Simulation summary

LDA predicts that magnesium telluride in P-3m1 has a calculated energy gap of 1.7 eV. As measured, MgTe (phase not stated) has a band gap of 3.49 eV.

HSE06 predicts that Bi2Si3O9 in P63/m (+1.5% (10-10) biaxial strain) has a calculated energy gap of 5.1 eV.

vdW-DF predicts that Ti5Rh3 in Im-3m (remark: doubtful: it includes the strain energy of another functional's geometry) has a formation energy per atom of -0.6 eV per atom.

HSE06 predicts that PdSi in Pm-3m has a formation energy per atom of -0.3 eV per atom. Experimentally, PdSi (Pnma) has a formation enthalpy of -57.8 kJ/mol.

r²SCAN gives Sr2ZnPBi in Cmc21 (at 8 GPa) (remark: doubtful: the gap is so narrow that the bands may be crossed or inverted) a calculated energy gap of 0.0 eV.

r²SCAN gives CrZr2NbN4 in C2/m a magnetic moment per atom of 0.3 μB/atom.

PBEsol gives Li2CdGeS4 in I-42m a ρ_calc of 3.244 g/cm3, a mean nearest-neighbour (NN) spacing of 2.313 angstrom, a lattice parameter a of 5.492 angstrom and a mean bond length between the Li site and its 4 nearest neighbours of 2.400 angstrom.

HSE06 predicts that ZrNb2Mn in P4/mmm has a density of states within about 0.2 eV of the Fermi energy of 0.698 states/eV per atom and an average band velocity magnitude at EF of 4.826 10⁵ m/s.

rVV10 predicts that Ca6SO2F6 in P-31m (remark: without LO-TO splitting) has a highest Γ-point phonon frequency of 392 cm^-1.

HSE06 gives NpAu2Sn2 in I4/mmm (remark: not the ground state) a calculated energy gap of 0.0 eV.

PBEsol predicts that Pu2Au2In in P4/mbm (remark: not the ground state) has a density of states within about 0.2 eV of the Fermi energy of 3.687 states/eV per atom, an electron spin polarization in an energy window around EF of 85.74 %, a G_VRH of 28.49 GPa, an E_VRH of 76.75 GPa, a C11 of 109.6 GPa and a C12 of 61.39 GPa.

rev-vdW-DF2 gives ZrClI3 in P63mc (remark: doubtful: two programs disagree under rev-vdW-DF2) a V/N of 44 Å³ per atom.